Task: estimate the LDA result for In2Ga2P2SbAs (Pm) (ordered Pm structure with 46% unlike-atom pairs) (remark: doubtful: it includes the strain energy of another functional's geometry).
Answer: total energy with respect to the Pm configuration with 62% unlike-atom pairs 18.67 meV per atom